{"compound": "rhombohedral PdSrBaSi", "space_group": "R3m, no. 160", "method": "PET-OMat-S (machine-learned potential)", "E_f [eV/atom]": -0.54}
{"compound": "trigonal Pr2CaS3", "space_group": "P-3m1, no. 164", "system": "on the lattice of CaLu2S3", "method": "HSE03", "max. atomic spin moment m_s [μ_B]": 1.940}
{"compound": "tetragonal Pt2LuSi2", "space_group": "I4/mmm, no. 139", "method": "HSEsol", "calculated bandgap energy [eV]": 0.00}
{"compound": "La4Al4SeS", "space_group": "C2/m", "method": "PET-MAD-S 1.6 (machine-learned potential)", "average volume per atom [A^3/atom]": 26.5}